Simulation summary

When C12H14O5S (P-1) is calculated with r2SCAN+rVV10, the average Bader volume of C is 8.8 Å3, the average Bader volume of H is 6.2 Å3, the average Bader volume of O is 16.7 Å3 and the average Bader volume of S is 5.3 Å3. We ran r²SCAN on Pt2MoGe2Si (Pmc2_1) and found that its average Bader volume of Mo is 14.8 Å3, its average Bader volume of Pt is 19.5 Å3, its average Bader volume of Ge is 14.1 Å3 and its average Bader volume of Si is 11.2 Å3. When V3CrO10 (P-4m2) is calculated with r2SCAN+U+rVV10, the average Bader volume of Cr is 7.3 Å3, the average Bader volume of V is 6.9 Å3 and the average Bader volume of O is 14.4 Å3. When ScAsTe (P4/nmm) is calculated with r²SCAN, the average Bader volume of Sc is 11.4 Å3, the average Bader volume of As is 22.6 Å3 and the average Bader volume of Te is 33.1 Å3. We ran r2SCAN+rVV10 on C2HK5N4 (P4/ncc) and found that its average Bader volume of K is 20.7 Å3, its average Bader volume of C is 6.8 Å3, its average Bader volume of N is 21.0 Å3 and its average Bader volume of H is 18.9 Å3. We ran r²SCAN on NaWO6P (P2_1/c) and found that its average Bader volume of Na is 9.2 Å3, its average Bader volume of W is 9.1 Å3, its average Bader volume of P is 2.7 Å3 and its average Bader volume of O is 15.5 Å3. When GaAl2Ge (R3m) is calculated with r²SCAN, the average Bader volume of Ga is 24.1 Å3, the average Bader volume of Al is 11.4 Å3 and the average Bader volume of Ge is 28.6 Å3. We ran r²SCAN on Ga4Ir3FeCa2 (P-4m2) and found that its average Bader volume of Ca is 13.1 Å3, its average Bader volume of Fe is 14.6 Å3, its average Bader volume of Ir is 25.9 Å3 and its average Bader volume of Ga is 15.0 Å3. We ran r²SCAN on NH4NaLi2(SO4)2 (C2) and found that its average Bader volume of Na is 9.0 Å3, its average Bader volume of Li is 3.0 Å3, its average Bader volume of N is 16.0 Å3, its average Bader volume of H is 2.7 Å3, its average Bader volume of S is 3.5 Å3 and its average Bader volume of O is 17.2 Å3. We ran r2SCAN+rVV10 on C4H20B6N2O14 (P-1) and found that its average Bader volume of C is 7.8 Å3, its average Bader volume of H is 3.6 Å3, its average Bader volume of B is 1.4 Å3, its average Bader volume of O is 16.6 Å3 and its average Bader volume of N is 10.6 Å3. When Ga2TeSeS (Cc) is calculated with r2SCAN+rVV10, the average Bader volume of Ga is 15.0 Å3, the average Bader volume of Te is 36.3 Å3, the average Bader volume of Se is 33.4 Å3 and the average Bader volume of S is 28.7 Å3. We ran r²SCAN on Ga4Nb2Zr (I4/mmm) and found that its average Bader volume of Zr is 16.1 Å3, its average Bader volume of Nb is 15.9 Å3 and its average Bader volume of Ga is 17.9 Å3. We ran r²SCAN on ZnAg2Sr4 (R-3m) and found that its average Bader volume of Sr is 24.8 Å3, its average Bader volume of Ag is 50.5 Å3 and its average Bader volume of Zn is 36.2 Å3. When Sr2NiSi (Amm2) is calculated with r²SCAN, the average Bader volume of Sr is 22.7 Å3, the average Bader volume of Ni is 29.1 Å3 and the average Bader volume of Si is 34.1 Å3. When Ru2CaSiC (Cmcm) is calculated with r²SCAN, the average Bader volume of Ca is 12.2 Å3, the average Bader volume of Ru is 18.0 Å3, the average Bader volume of Si is 14.4 Å3 and the average Bader volume of C is 13.0 Å3. We ran r2SCAN+rVV10 on Eu3As2S8 (R-3c) and found that its average Bader volume of Eu is 20.4 Å3, its average Bader volume of As is 13.9 Å3 and its average Bader volume of S is 29.5 Å3. When Mo2V5Ti (I4/mmm) is calculated with r²SCAN, the average Bader volume of Ti is 11.0 Å3, the average Bader volume of V is 12.8 Å3 and the average Bader volume of Mo is 19.7 Å3. We ran r²SCAN on Ga3Cu2Y2 (Cmcm) and found that its average Bader volume of Y is 16.0 Å3, its average Bader volume of Cu is 16.8 Å3 and its average Bader volume of Ga is 21.5 Å3. We ran r²SCAN on MnAsO2At (P2_1/m) and found that its average Bader volume of Mn is 12.4 Å3, its average Bader volume of As is 14.3 Å3, its average Bader volume of O is 13.0 Å3 and its average Bader volume of At is 41.3 Å3. When GaInAg2Te2Se2 (C2) is calculated with r2SCAN+rVV10, the average Bader volume of Ag is 24.4 Å3, the average Bader volume of In is 22.8 Å3, the average Bader volume of Ga is 16.4 Å3, the average Bader volume of Te is 39.2 Å3 and the average Bader volume of Se is 32.1 Å3. We ran r²SCAN on Cr8Ir (I4/mmm) and found that its average Bader volume of Cr is 12.3 Å3 and its average Bader volume of Ir is 20.1 Å3. We ran r2SCAN+U on SnGa2NiO6 (R3) and found that its average Bader volume of Ni is 8.9 Å3, its average Bader volume of Ga is 7.3 Å3, its average Bader volume of Sn is 10.0 Å3 and its average Bader volume of O is 11.7 Å3. When Zn6PtIr (Pmm2) is calculated with r²SCAN, the average Bader volume of Ir is 20.2 Å3, the average Bader volume of Pt is 20.3 Å3 and the average Bader volume of Zn is 11.7 Å3. We ran r²SCAN on Fe6CoGe (P4/mmm) and found that its average Bader volume of Fe is 11.4 Å3, its average Bader volume of Co is 11.8 Å3 and its average Bader volume of Ge is 15.0 Å3. We ran r2SCAN+U+rVV10 on KSrMoCl6 (P-31c) and found that its average Bader volume of K is 21.4 Å3, its average Bader volume of Sr is 19.2 Å3, its average Bader volume of Mo is 14.1 Å3 and its average Bader volume of Cl is 34.7 Å3. When BiInAu4 (F-43m) is calculated with r²SCAN, the average Bader volume of Au is 20.1 Å3, the average Bader volume of In is 20.7 Å3 and the average Bader volume of Bi is 24.4 Å3. When Ga2Ag3Mg (Cmmm) is calculated with r²SCAN, the average Bader volume of Mg is 6.1 Å3, the average Bader volume of Ag is 20.3 Å3 and the average Bader volume of Ga is 18.1 Å3. We ran r²SCAN on Pt3Pd2Ba8 (C2/m) and found that its average Bader volume of Ba is 37.8 Å3, its average Bader volume of Pd is 46.6 Å3 and its average Bader volume of Pt is 44.2 Å3. We ran r2SCAN+rVV10 on BiBaTe2F (P4/nmm) and found that its average Bader volume of Ba is 25.5 Å3, its average Bader volume of Bi is 28.1 Å3, its average Bader volume of Te is 44.3 Å3 and its average Bader volume of F is 15.0 Å3. When GdNi2P2 (I4/mmm) is calculated with r²SCAN, the average Bader volume of Gd is 15.6 Å3, the average Bader volume of Ni is 11.4 Å3 and the average Bader volume of P is 16.1 Å3. We ran r²SCAN on Ta4BAs (P4/mcc) and found that its average Bader volume of Ta is 15.5 Å3, its average Bader volume of B is 11.2 Å3 and its average Bader volume of As is 17.4 Å3. We ran r²SCAN on Y6GeTe2S3 (C2/m) and found that its average Bader volume of Y is 16.2 Å3, its average Bader volume of Ge is 34.4 Å3, its average Bader volume of Te is 38.6 Å3 and its average Bader volume of S is 28.6 Å3.